We ran r2SCAN with a full core hole on an O atom (neighbours Ga at 2.11 Å (which has 5 O), In at 2.16 Å (5 O), In at 2.18 Å (5 O), In at 2.20 Å (6 O); 3.09 Å from the defect) at an O vacancy (charge +2; the missing O was bonded to 1 Ga and 2 Zn; nearest metals Zn at 2.1 Å, Ga at 2.1 Å, Zn at 2.9 Å, In at 2.9 Å and Ga at 3.1 Å) in melt-quenched amorphous InGaZnO$_4$ (quench rate 3 K/ps) (broadened by 1 eV, energy scale aligned to the experimental peak of ZnO) (remark: not checked against measurements; a learned potential made the glass; includes a lasting rearrangement of the glass) and found that its O K-edge XAS peak cross-section (1st of 3 peaks) is 1.03 Mb, its absolute height of the 2nd of 3 peaks in the oxygen K-edge absorption spectrum is 0.94 Mb and its O K-edge NEXAFS cross section at the 3rd of 3 maxima is 0.36 Mb.